With RPBE, we obtain for diffusion of the pair of substitutional Ta and a vacancy on Si sites along the (211) twin boundary in C11b MoSi2 (remark: not checked against measurements; may be too low, as the bulk's cell is small) a ΔE_seg (reference: same defect in bulk MoSi₂, negative = segregation favored) of -2.67 eV.